{"compound": "α-quartz GeO2", "system": "Ti_Ge defect, charge +1, spin 1/2, about C1 symmetry, nucleus: Ge with 4 O at 1.73 to 1.76 Å, 4.36 Å from the atom with the most spin", "method": "r2SCAN on HSE06 geometries", "remark": "a lower, rearranged state exists", "germanium-73 quadrupole coupling constant (QCC) [MHz]": -15.6, "atomic spin population (Voronoi partitioning) [electrons]": -0.001}